Calculated properties

PBEsol+D3 gives Na3Cu3P2Se8 (space group P1) a me* of 0.20 m_0. MS-PBEl predicts that the (11-20) surface plane of hafnium nickel phosphide HfNiP (space group P6_3/mmc) (d_slab = 5.5 Å) (remark: doubtful: it includes the strain energy of another functional's geometry) has a surface energy per unit area of 2.12 J/m2.